- β-Ga2O3 (C2/m) with substitutional Ta_Ga at a concentration of 1.6×10²¹ cm⁻³ (4.17% of Ga sites), periodic array of neutral dopants, site beside 6 O, at the undoped r2SCAN lattice, site symmetry m, no spin-orbit coupling: DFT (r2SCAN) (remark: not checked against measurements) shift on doping of the lowest level into which the conduction band edge splits (majority spin) -0.016 eV, spectral weight of the lowest level into which the conduction band edge splits (majority spin) 90 %, shift on doping of the second-lowest level into which the conduction band edge splits (majority spin) 0.425 eV, spectral weight of the second-lowest level into which the conduction band edge splits (majority spin) 8 %
- Ia-3 phase of In2O3 with arsenic incorporated at 3.12% of its indium sites (9.5×10²⁰ dopants per cm³), periodic array of neutral dopants, site beside 6 O, at the undoped r2SCAN lattice, site symmetry 1, no spin-orbit coupling: LAK on r2SCAN geometries (remark: not checked against measurements; another form is close in energy, and other methods may prefer it; the conduction band edge is ill-defined) shift on doping of the lowest level into which the conduction band edge splits -0.798 eV, spectral weight of the lowest level into which the conduction band edge splits 38 %, shift on doping of the second-lowest level into which the conduction band edge splits 0.415 eV, spectral weight of the second-lowest level into which the conduction band edge splits 59 %
- ZnO (P63mc) with Tl on 2.78% of the Zn sites (1.2×10²¹ cm⁻³), periodic array of neutral dopants, at the undoped r2SCAN lattice, no spin-orbit coupling: DFT (r2SCAN) (remark: not checked against measurements; its carriers are neither clearly free nor bound; the conduction band edge is ill-defined) shift on doping of the lowest level into which the conduction band edge splits (majority spin) -0.453 eV, spectral weight of the lowest level into which the conduction band edge splits (majority spin) 79 %, shift on doping of the second-lowest level into which the conduction band edge splits (majority spin) 1.122 eV, spectral weight of the second-lowest level into which the conduction band edge splits (majority spin) 20 %
- hexagonal 2H-MoTe2 (P63/mmc) with Mo sites 4.17% occupied by Tc (5.4×10²⁰ dopants/cm³), bulk layered crystal, periodic array of neutral dopants, at the undoped r2SCAN+rVV10 lattice, site symmetry mm2, no spin-orbit coupling: r2SCAN on r2SCAN+rVV10 geometries (remark: not checked against measurements; another form is close in energy, and other methods may prefer it) shift on doping of the lowest level into which the conduction band edge splits (majority spin) -0.046 eV, spectral weight of the lowest level into which the conduction band edge splits (majority spin) 77 %, shift on doping of the second-lowest level into which the conduction band edge splits (majority spin) 0.160 eV, spectral weight of the second-lowest level into which the conduction band edge splits (majority spin) 8 %
- BP:O (F-43m, N_O = 6.7×10²⁰ cm⁻³, 1.56% of P sites), periodic array of neutral dopants, at the undoped r2SCAN lattice, site symmetry 3m, no spin-orbit coupling: DFT (r2SCAN) (remark: not checked against measurements) shift on doping of the lowest level into which the conduction band edge splits (minority spin) -0.074 eV, spectral weight of the lowest level into which the conduction band edge splits (minority spin) 61 %, shift on doping of the second-lowest level into which the conduction band edge splits (minority spin) 0.127 eV, spectral weight of the second-lowest level into which the conduction band edge splits (minority spin) 27 %, shift on doping of the third-lowest level into which the conduction band edge splits (minority spin) 0.399 eV, spectral weight of the third-lowest level into which the conduction band edge splits (minority spin) 10 %
- 4H-SiC (P63mc) with a substitutional Tl concentration of 1.3×10²¹/cm³ (2.78% of C lattice sites), periodic array of neutral dopants, site beside 4 Si (hexagonal), at the undoped r2SCAN lattice, site symmetry 3m, no spin-orbit coupling: HSE06 on r2SCAN geometries (remark: not checked against measurements; another form is close in energy, and other methods may prefer it) shift on doping of the lowest level into which the conduction band edge splits (minority spin) -0.005 eV, spectral weight of the lowest level into which the conduction band edge splits (minority spin) 69 %, shift on doping of the second-lowest level into which the conduction band edge splits (minority spin) 0.155 eV, spectral weight of the second-lowest level into which the conduction band edge splits (minority spin) 18 %
- Hf_Zn-doped Zn2SnO4 (P4122) at 12.5% site fraction, 3.1×10²¹ Hf/cm³, periodic array of neutral dopants, site beside 6 O, at the undoped r2SCAN lattice, site symmetry 1, no spin-orbit coupling: HSE06 on r2SCAN geometries (remark: not checked against measurements; another form is close in energy, and other methods may prefer it; the conduction band edge is ill-defined) shift on doping of the lowest level into which the conduction band edge splits -1.247 eV, spectral weight of the lowest level into which the conduction band edge splits 60 %, shift on doping of the second-lowest level into which the conduction band edge splits 1.118 eV, spectral weight of the second-lowest level into which the conduction band edge splits 33 %